Simulation summary

* Chevrel phase HoMo6Se8, (11-20) face: r²SCAN work function Φ 5.16 eV
* Nb4CuSi (space group P4/mcc, no. 124), (1 1 1) face: r²SCAN work function Φ 4.06 eV
* cubic perovskite SrNbO3 (space group Pm-3m, no. 221), (2 1 1) face: r2SCAN+rVV10 work function Φ 2.97 eV
* Na3Sc2Pb3 (space group P63/mcm, no. 193), (10-12) face: r²SCAN work function Φ 3.40 eV
* lanthanum hexaboride (LaB6) (space group Pm-3m, no. 221), (1 1 0) face: r²SCAN work function Φ 3.46 eV [measured: work function = 2.5 eV (single crystal, (110) face, 298 K, clean, photoelectron spectroscopy)]
* InAsTe3 (space group P21/c, no. 14), (1 0 1) face: r²SCAN work function Φ 5.10 eV
* AuSn5Se4 (space group I4/mmm, no. 139), (1 1 0) face: r2SCAN+rVV10 work function Φ 4.02 eV
* B2 ZrOs, (2 1 0) face: DFT-LDA work function Φ 4.15 eV
* V2RhIr5 (space group P4/mmm, no. 123), (1 1 3) face: r²SCAN work function Φ 4.94 eV
* Th2In (space group I4/mcm), (211) surface: r2SCAN+rVV10 work function Φ 3.65 eV
* L21 Cu2TiAl, (3 3 1) face: r²SCAN work function Φ 4.09 eV
* Pt4Si (space group P4/nmm), (111) surface: r²SCAN work function Φ 5.21 eV
* HfZr4O (space group C2/c, no. 15), (1 0 -1) face: r2SCAN+rVV10 work function Φ 3.47 eV
* Y2Cu2Zn (space group Immm, no. 71), (0 1 1) face: r²SCAN work function Φ 2.89 eV
* rock salt zirconium nitride (space group Fm-3m, no. 225), (1 0 0) face: GGA-PBEsol work function Φ 2.33 eV [measured: ZrN (Fm-3m): work function = 3.9 eV]
* Tb5Ni2Bi (space group I4/mcm), (001) surface, no spin: r²SCAN work function Φ 3.77 eV
* La2Bi (space group I4/mmm, no. 139), (0 0 1) face: r²SCAN work function Φ 2.33 eV
* La3SbI3 (space group I4132, no. 214), (3 1 0) face: r²SCAN work function Φ 2.82 eV
* hR24-tungsten triboride, (10-14) face: r2SCAN+rVV10 work function Φ 4.98 eV
* HfTaB3 (space group Cmcm, no. 63), (1 1 1) face: r²SCAN work function Φ 4.04 eV
* B2 ScIr, (1 0 0) face: r²SCAN work function Φ 3.65 eV
* ZrNi4Ge2 (space group P42/mnm, no. 136), (3 0 1) face, spin polarisation off: r²SCAN work function Φ 4.44 eV
* Ti5Te4 (space group I4/m, no. 87), (3 1 0) face: r2SCAN+rVV10 work function Φ 4.00 eV
* HoOs2 (space group P63/mmc, no. 194), (10-12) face: r²SCAN work function Φ 3.61 eV
* Ba3Sn2 (space group P4/mbm, no. 127), (2 1 0) face: r²SCAN work function Φ 2.20 eV
* tantalum monoboride (TaB) (space group Cmcm, no. 63), (1 1 1) face: r²SCAN work function Φ 4.33 eV [measured: TaB (Cmcm): work function = 2.89 eV]
* ThFeAl4 (space group Pmma, no. 51), (2 1 1) face: r²SCAN work function Φ 4.09 eV
* La3Mg7Sn4 (space group C2/m), (112) surface: r2SCAN+rVV10 work function Φ 3.69 eV
* Zr5Sb3Se (space group P63/mcm, no. 193), (0001) face: r²SCAN work function Φ 3.43 eV
* Hf4PdCu (space group Cmmm, no. 65), (0 1 0) face: r²SCAN work function Φ 4.33 eV
* Nb3Pd (space group Pm-3n, no. 223), (3 1 0) face: r²SCAN work function Φ 4.01 eV
* SrPdAs (space group P63/mmc, no. 194), (10-13) face: r²SCAN work function Φ 3.31 eV